{"formula": "gas-phase dissociative electron attachment e⁻ + Hf(MeCp)2Me(OMe) → Hf(MeCp)2Me + OCH3⁻", "xc": "r²SCAN-D4//ωB97X-D3(BJ)", "remark": "not checked against measurements", "thermochemical threshold Eth(0 K) [eV]": 3.04}
{"formula": "an N vacancy near the interface of Si3N4 on Si(111)", "case": "2.9 Å into the amorphous Si3N4 from interface 2, at a site bonded to 3 Si", "xc": "DFT-r2SCAN", "remark": "one site in one model; shallow levels aren't counted; includes a wider rearrangement of the stack", "stable charge state throughout the Si band gap [e]": -1}
{"formula": "amorphous SiO₂ slab bearing 4.1 surface Si-CH₃ groups per nm²", "case": "reaction RuO4 → RuO4 (which only trades O with the surface, and is left with no bond to it), 1.45 nm² cell", "xc": "ωB97M-V//r²SCAN+rVV10", "remark": "r2SCAN+rVV10 missed its lab check on barriers; a lower path may exist; its electronic state is in doubt; may include the release of crowding strain; one patch of a glass that a learned potential made; the saddle may be that of another motion; the slab may have a lower form", "transition-state energy referenced to the reactants at infinite separation [eV]": 2.11}
{"formula": "O vacancy near the interface of monoclinic HfO₂ with its (001) face on amorphous SiO₂", "case": "0.2 Å into the monoclinic HfO2 from interface 1, total charge +1, reaction: H in the O vacancy → the vacancy + H on a nearby anion", "xc": "HSE06 + transition-state theory with a kT/h prefactor", "remark": "one path at one site in one model; a route with other bond changes is lower; an end point may not be fully relaxed; not checked against measurements", "log10(k_rev/s⁻¹) with zero-point energy correction at 125 °C": 6.7, "log10(k_rev/s⁻¹) with zero-point energy correction at 400 °C": 9.5}
{"formula": "conversion of the ring species cyclo[CCHCH₂CHCHCHCH₂CH]* to cyclo[CCCH₂CHCHCHCH₂CH]* with release of H* onto Rh(111)", "xc": "RPBE//rev-vdW-DF2", "activation barrier relative to the adsorbed reactant [eV]": 0.50}
{"formula": "amorphous gallium zinc oxide (Ga:Zn = 1:2 in atomic ratio) with interstitial hydrogen", "case": "156-atom sample no. 2, Fermi level at the conduction band minimum, against ½H2", "xc": "DD-PBE0", "remark": "a learned potential made the glass; the activation energy is too high, to judge by measurements", "E_f + Em (lowest formation energy, long-range migration barrier), q = +1 [eV]": 1.05}
{"formula": "rutile-type TiO₂ with 4 substitutional Ta and 1 vacancy, both on the Ti sublattice, per 12 formula units", "case": "lowest arrangement found, stress-free, space group P1, the ideal rutile cell's axes a ≤ b, single domain at 0 K and fixed strain", "xc": "DFT-PBEsol", "remark": "the same calculation in r2SCAN+rVV10 missed its lab check; the rutile cell can't hold a distortion that may lower it; functionals disagree on whether it's polar; seems to include a switch that may be irreversible; the cell is polar, so this may be a frozen ferroelectric's response; undoped rutile TiO2 comes out much too soft", "large-signal permittivity along c over ±1 MV/cm": 199, "field-induced polarisation along c at 1 MV/cm, stiffer sense [μC/cm2]": 13.13, "stored energy density U for a 1 MV/cm field in the less polarizable sense of the c axis [J/cm³]": 4.60, "P(1 MV/cm) − P(0) along c in the softer sense [μC/cm2]": 21.99, "dielectric energy storage density at 1 MV/cm along the more polarizable of the +c and −c directions [J/cm³]": 4.69}
{"formula": "N on O's site in amorphous Ga2O3", "case": "at an O site originally bonded to Ga at 1.82 Å, Ga at 1.84 Å, Ga at 1.89 Å, Fermi level at the conduction band minimum, against ½N2 and ½O2", "xc": "HSE06 (relaxed in HSE06)", "remark": "a learned potential made the glass; not checked against measurements, and a related check on crystals missed; one site in one model", "formation energy at charge +1 [eV]": 5.69, "formation energy at charge 0 [eV]": 4.71, "formation energy at charge -1 [eV]": 3.23}
{"formula": "heavily Ta-doped In₂O₃ (Ia-3) with 3.12% substitution on the In sublattice (9.5×10²⁰ cm⁻³)", "case": "periodic array of neutral dopants, site beside 6 O, at the undoped r2SCAN lattice, site symmetry 2, no spin-orbit coupling", "xc": "DFT-r2SCAN", "remark": "the same calculation in HSE06 missed its lab check; another form is close in energy, and other methods may prefer it", "theoretical band gap change of the undoped host at the same electron concentration in a jellium background [eV]": -0.042, "shift of the absorption edge to higher energy in the dopant-free host with the same number of extra electrons in jellium [eV]": 1.684, "m*_opt (undoped host + jellium, same electron concentration) [mₑ]": 0.462, "bare free-carrier plasmon energy of the impurity-free host with the same number of added electrons in jellium [eV]": 2.39}
{"formula": "Al(C₂H₅)I₂ on the γ-TiAl(110) surface terminated by Al", "xc": "detailed balance with unit sticking on rev-vdW-DF2", "remark": "this method missed its lab check on binding energies; some starts fell apart, so it may be short-lived", "log10(k_des/s⁻¹) at 200 °C": -2.4, "log10(k_des/s⁻¹) at 300 °C": 1.1, "log10(k_des/s⁻¹) at 400 °C": 3.5}
{"formula": "reaction Al(N(CH3)2)(EtCp)* → Al(EtCp)* + N(CH3)2* on Al/Co-terminated CoAl(110)", "xc": "RPBE//rev-vdW-DF2", "remark": "this method puts whole depositions too far uphill", "reaction energy relative to isolated adsorbed species, without coadsorbate interactions [eV]": -0.28}
{"formula": "the aqueous cleavage of the Si-N bond of Si(NH2)2(OH)-NHSiH3 (a cluster model of silicon nitride) by water (helped by H2SO4)", "case": "3 further explicit waters, etchant at 1 mol/L, its parts already together, an alternative to the lowest path found, associative path", "xc": "ωB97M-V/C-PCM//B3LYP-D4", "remark": "this method missed its lab check; ωB97M-V's Si-N barriers are far below those from measured etch rates", "effective activation Gibbs energy at 25 °C (maximum rise above the lowest preceding minimum, reactants included) [kJ mol⁻¹]": 51.4}